Simulation summary

According to HSE06 hybrid DFT, ordered Cu2Zn0.5Cd0.5GeS2Te2 (P1) (remark: doubtful: it includes the strain energy of another functional's geometry) has an energy relative to the composition-weighted average of Cu2CdGeS2Te2 and Cu2ZnGeS2Te2 in their C2 forms of 3.834 meV/atom.